Computed values

Formula & Space group & Case & Method & Remark & Slope of the formation energy with tensile biaxial strain in the (001) plane (charge 0) [meV/%] & Slope of the formation energy with tensile strain under uniaxial stress along [100] (charge 0) [meV/%] \\
\hline
monoclinic HfO2 & P21/c & La on Hf's site next to Sn on Hf's site, in its lowest form at each charge & DD-r²SCAN & the supercell may bias an open shell's anisotropy; not checked against measurements & -206 & -63 \\